r2SCAN meta-GGA run on Y4GaSeS2 [P2/m] finished: elastic constant (C11) = 139 GPa, elastic constant (C12) = 47.3 GPa, elastic constant (C13) = 47.9 GPa, elastic constant (C22) = 126 GPa, elastic constant (C23) = 63.8 GPa, elastic constant (C33) = 129 GPa
r2SCAN meta-GGA run on HfZn11Al [C2/m] finished: elastic constant (C44) = 80.8 GPa, elastic constant (C55) = 70.1 GPa, elastic constant (C66) = 67.1 GPa, elastic constant (C15) = 1.1 GPa, elastic constant (C25) = -1.5 GPa, elastic constant (C35) = -1.0 GPa
r2SCAN meta-GGA run on Ti2Co3Ni3 [Pmmm] finished: elastic constant (C11) = 255 GPa, elastic constant (C12) = 166 GPa, elastic constant (C13) = 144 GPa, elastic constant (C22) = 300 GPa, elastic constant (C23) = 150 GPa, elastic constant (C33) = 326 GPa
r²SCAN+rVV10 run on Ni2Al2Se5 [P-3m1] finished: elastic constant (C11) = 119 GPa, elastic constant (C12) = 37.9 GPa, elastic constant (C13) = 15.5 GPa, elastic constant (C33) = 57.0 GPa, elastic constant (C44) = 12.7 GPa, elastic constant (C14) = 1.3 GPa
r2SCAN meta-GGA run on Hf5TaRu6 [Immm] finished: elastic constant (C11) = 350 GPa, elastic constant (C12) = 131 GPa, elastic constant (C13) = 174 GPa, elastic constant (C22) = 393 GPa, elastic constant (C23) = 130 GPa, elastic constant (C33) = 349 GPa
r²SCAN+rVV10 run on C12H14N2S6 [P-1] finished: elastic constant (C11) = 15.2 GPa, elastic constant (C12) = 5.0 GPa, elastic constant (C13) = 11.7 GPa, elastic constant (C22) = 29.1 GPa, elastic constant (C23) = 6.0 GPa, elastic constant (C33) = 28.6 GPa
r²SCAN+rVV10 run on cubic potassium hexachlorotellurate(IV) finished: elastic constant (C11) = 28.2 GPa, elastic constant (C12) = 14.3 GPa, elastic constant (C44) = 11.4 GPa
r²SCAN+rVV10 run on MgInF3 [C2/m] finished: elastic constant (C44) = 11.3 GPa, elastic constant (C55) = 6.7 GPa, elastic constant (C66) = 19.8 GPa, elastic constant (C15) = -2.8 GPa, elastic constant (C25) = 6.3 GPa, elastic constant (C35) = 4.3 GPa
r²SCAN+rVV10 run on Ba6S5F [C2/m] finished: elastic constant (C44) = 32.5 GPa, elastic constant (C55) = 33.3 GPa, elastic constant (C66) = 23.8 GPa, elastic constant (C15) = -12.4 GPa, elastic constant (C25) = 11.1 GPa, elastic constant (C35) = -0.2 GPa
r2SCAN meta-GGA run on La5Ge2Sb [I4/mcm] finished: elastic constant (C11) = 91.7 GPa, elastic constant (C12) = 29.8 GPa, elastic constant (C13) = 33.1 GPa, elastic constant (C33) = 65.0 GPa, elastic constant (C44) = 28.8 GPa, elastic constant (C66) = 28.2 GPa
r²SCAN+U run on tavorite-type lithium nickel fluorosulfate finished: elastic constant (C45) = 7.5 GPa, elastic constant (C46) = 3.0 GPa, elastic constant (C56) = 5.3 GPa
r2SCAN meta-GGA run on V5Fe6Zn [Immm] finished: elastic constant (C11) = 253 GPa, elastic constant (C12) = 84.3 GPa, elastic constant (C13) = 50.1 GPa, elastic constant (C22) = 205 GPa, elastic constant (C23) = 87.2 GPa, elastic constant (C33) = 240 GPa
r2SCAN meta-GGA run on Y4Ni4Ga [C2/m] finished: elastic constant (C46) = -3.9 GPa
r²SCAN+rVV10 run on SbTeI (antimony telluride iodide) [C2/m] finished: elastic constant (C11) = 26.7 GPa, elastic constant (C12) = 12.3 GPa, elastic constant (C13) = 12.0 GPa, elastic constant (C22) = 53.3 GPa, elastic constant (C23) = 11.6 GPa, elastic constant (C33) = 40.9 GPa
r²SCAN+U run on RbFeMo2O8 (rubidium iron molybdate) [P-3] finished: elastic constant (C11) = 43.9 GPa, elastic constant (C12) = -14.3 GPa, elastic constant (C13) = 12.1 GPa, elastic constant (C33) = 29.5 GPa, elastic constant (C44) = 20.4 GPa, elastic constant (C14) = 1.1 GPa
r2SCAN meta-GGA run on LaTa2O5N [P21] finished: elastic constant (C11) = 286 GPa, elastic constant (C12) = 139 GPa, elastic constant (C13) = 119 GPa, elastic constant (C22) = 259 GPa, elastic constant (C23) = 82.3 GPa, elastic constant (C33) = 390 GPa